First-principles data

r2SCAN+rVV10 predicts that Pb3SbTe2 [P-3m1] has a theoretical density of 8.35 g/cc, an E_compound − E_competing phases of 77 meV/atom, a crystal binding energy relative to isolated atoms of 3.09 eV/atom and a DOS at the Fermi level of 0.77 per eV per atom.
HSE06 gives NaTl2AgMo9Se11 [P-1] a magnetic moment of 0.00 Bohr magnetons per atom.
r2SCANh predicts that CrB4O6N [F-43m] has a theoretical smallest direct gap of 4.37 eV, a theoretical density of 3.64 g/cc and an E_compound − E_competing phases of -11 meV/atom.
In the lab, AlNbO4 (C2/m) shows a static permittivity of 12 (ceramic, at microwave frequency). r2SCAN predicts that monoclinic AlNbO4 [C2/m] has a low-frequency dielectric constant of 12.4.
r2SCAN predicts that K3LiTe [P-6m2] has a phonon-limited resistivity at 300 K along the most conductive direction (r2SCAN) of 11.30 uOhm cm, a resistivity ratio of the least conductive to the most conductive direction at the r2SCAN level of 26.13, a phonon-limited resistivity at 77 K from the Ziman formula (r2SCAN) of 3.74 uOhm cm, a temperature coefficient of resistivity (TCR) due to electron-phonon scattering at 300 K, calculated with r2SCAN of 0.341 % per K, an electron transport lifetime τ_tr at 300 K (Drude model, r2SCAN) of 43.4 fs and a ħω_p (r²SCAN) of 2.60 eV.
r2SCANh gives hafnium tungstate [P2_13] an average volume per atom of 17.4 Å³/atom.
HSE06 gives In7Sb3Te6 [C2] an average volume per atom of 36.0 Å³/atom.
r2SCAN+rVV10 predicts that B1 argentous fluoride has a magnetic moment of 0.00 Bohr magnetons per atom.